We ran DFT-r2SCAN on ScTiB2C (R3m, rhombohedral) and found that its volumetric mass density is 4.13 g/cc, its decomposition energy (negative if stable) is 50 meV atom⁻¹ and its electronic DOS g(EF) is 0.26 per eV per atom.

When KInCl4 (Cmcm, orthorhombic) is calculated with DFT-r2SCAN, the volumetric mass density is 2.45 g/cc and the cohesive energy Ec is 3.08 eV/atom.